At the DFT-PBEsol level, neutral antisite Zn on the Te sublattice (ZnTe) in Cu2 Ge1 S2 Te2 Zn1 (Fmm2) (32-atom cell, from the pure elements) shows a defect formation energy of 1.31 eV. At the DFT-r2SCAN level, a neutral Te vacancy in Mg2Al2Se3Te2 (P-3m1) (63-atom cell, from the pure elements) (remark: doubtful: it includes the strain energy of another functional's geometry) shows a defect formation energy of 3.05 eV. According to DFT-HSE06, a neutral Sn-on-Hf antisite (13-fold site) in Hf6RhSn2 (P-62m) (27-atom cell, from the pure elements) (remark: doubtful: it includes the strain energy of another functional's geometry) has a defect formation energy of 1.32 eV. According to DFT-r2SCAN, neutral S on the Hf site (S<sub>Hf</sub>) in trigonal ordered Hf<sub>0.5</sub>Zr<sub>0.5</sub>S<sub>1.5</sub>Te<sub>0.5</sub> (#164) (36-atom cell, from the pure elements) (remark: doubtful: it includes the strain energy of another functional's geometry) has a defect formation energy of 7.33 eV. According to MACE-MPA-0 (machine-learned potential), neutral Sn on the Mg site (Sn<sub>Mg</sub>) in hexagonal Mg<sub>3</sub>RuRh<sub>2</sub>Sn<sub>3</sub> (#189) (27-atom cell, from the pure elements) has a defect formation energy of 0.42 eV. According to DFT-r2SCAN, a neutral missing As atom (v<sub>As</sub>) in hexagonal CaPtAs (#187) (24-atom cell, from the pure elements) has a defect formation energy of 3.04 eV. According to DFT-PBEsol, neutral Cd on the As site (Cd<sub>As</sub>) in tetragonal cadmium tin diarsenide (CdSnAs<sub>2</sub>) (#115) (32-atom cell, from the pure elements) (remark: doubtful) has a defect formation energy of 1.10 eV. According to r²SCAN+SOC, a neutral missing As atom (v<sub>As</sub>) in tetragonal ordered In<sub>0.25</sub>Al<sub>0.75</sub>As<sub>0.5</sub>Sb<sub>0.5</sub> (#115) (32-atom cell, from the pure elements) (remark: doubtful: it includes the strain energy of another functional's geometry) has a defect formation energy of 3.53 eV. According to r²SCAN+SOC, a neutral missing Se atom (v<sub>Se</sub>) (site 1 of 2) in triclinic Cu<sub>2</sub>ZnSiSSe<sub>3</sub> (#1) (40-atom cell, from the pure elements) (remark: doubtful: it includes the strain energy of another functional's geometry) has a defect formation energy of 3.02 eV. According to DFT-HSE06, neutral Sc on the Zn site (Sc<sub>Zn</sub>) in cubic Sc<sub>2</sub>RhZn (#225) (32-atom cell, from the pure elements) (remark: doubtful: it includes the strain energy of another functional's geometry) has a defect formation energy of 1.71 eV. According to DFT-PBEsol, a neutral missing In atom (v<sub>In</sub>) (site 2 of 3) in rhombohedral In<sub>4</sub>Bi<sub>3</sub> (#148) (28-atom cell, In-rich) has a defect formation energy of 0.48 eV. According to PET-OMAD-S (machine-learned potential), a neutral missing Ga atom (v<sub>Ga</sub>) in cubic MgPd<sub>2</sub>Ga (#225) (32-atom cell, from the pure elements) has a defect formation energy of 2.12 eV. At the MACE-MPA-0 (machine-learned potential) level, a neutral missing O atom (v<sub>O</sub>) in cubic CaLu<sub>2</sub>O<sub>4</sub> (#227) (28-atom cell, from the pure elements) shows a defect formation energy of 7.20 eV. According to DFT-PBEsol, a neutral He interstitial in CaAg5In (I-4m2) (28-atom cell, from the pure elements) has a defect formation energy of 1.70 eV. According to DFT-PBEsol, a neutral Si self-interstitial (Si<sub>i</sub>) in tetragonal Zr<sub>5</sub>TaSi<sub>4</sub> (#83) (30-atom cell, from the pure elements) has a defect formation energy of 0.42 eV. At the SevenNet-0 (machine-learned potential) level, a neutral missing Cr atom (v<sub>Cr</sub>) (site 2 of 3) in trigonal Cr<sub>3</sub>NbTi<sub>2</sub>N<sub>6</sub> (#156) (48-atom cell, from the pure elements) shows a defect formation energy of 0.46 eV. According to SCAN, a neutral Nb vacancy in NbPdGe (P-62m) (27-atom cell, from the pure elements) (remark: doubtful: it includes the strain energy of another functional's geometry) has a defect formation energy of 1.06 eV. According to PET-OMat-S (machine-learned potential), a neutral missing Zn atom (v<sub>Zn</sub>) in tetragonal RuNi<sub>6</sub>Zn (#123) (32-atom cell, from the pure elements) has a defect formation energy of 2.16 eV. At the DFT-HSE06 level, a neutral missing Sb atom (v<sub>Sb</sub>) (site 2 of 2) in orthorhombic Al<sub>5</sub>Sb<sub>3</sub>Te<sub>3</sub> (#25) (44-atom cell, from the pure elements) (remark: doubtful: it includes the strain energy of another functional's geometry) shows a defect formation energy of 3.94 eV. According to vdW-DF-cx, neutral Ga on the Ru site (Ga<sub>Ru</sub>) in rhombohedral MgSc<sub>4</sub>RuGa<sub>2</sub> (#166) (32-atom cell, from the pure elements) (remark: doubtful: it includes the strain energy of another functional's geometry) has a defect formation energy of -0.35 eV. According to vdW-DF2, the neutral Li interstitial (Li<sub>i</sub>) in cubic Cs<sub>2</sub>RbFeF<sub>6</sub> (#225) (30-atom cell, from the pure elements) (remark: doubtful: it includes the strain energy of another functional's geometry) has a defect formation energy of -2.07 eV. At the LAK level, neutral Au on the In site (Au<sub>In</sub>) in cubic AuCu<sub>4</sub>In (#216) (24-atom cell, from the pure elements) (remark: doubtful: it includes the strain energy of another functional's geometry) shows a defect formation energy of 0.12 eV. At the MS-PBEl level, a neutral missing In atom (v<sub>In</sub>) (site 6 of 7) in monoclinic ordered In<sub>0.875</sub>Ga<sub>0.125</sub>P<sub>0.875</sub>As<sub>0.125</sub> (#6) (32-atom cell, from the pure elements) (remark: doubtful: it includes the strain energy of another functional's geometry) shows a defect formation energy of 4.19 eV. At the SevenNet-0 (machine-learned potential) level, a neutral missing Cu atom (v<sub>Cu</sub>) in tetragonal AgCuHgGeSe<sub>4</sub> (#82) (32-atom cell, from the pure elements) shows a defect formation energy of 0.35 eV.